DFT results

r2SCAN on HSE06 geometries gives a silicon-on-hafnium substitution paired with a zirconium-on-hafnium substitution in polar orthorhombic HfO2 (space group Pca2_1, no. 29) (charge +1, spin 1/2, about C1 symmetry, nucleus: Hf with 7 O at 2.10 to 2.24 Å, 3.62 Å from the atom with the most spin) (remark: the electron may be partly the host's own; the isotropic part lacks core polarization) an isotropic ¹⁷⁷Hf hyperfine coupling a of -9.63 MHz and an axial ¹⁷⁷Hf hyperfine coupling b (A∥ = a + 2b) of 0.21 MHz.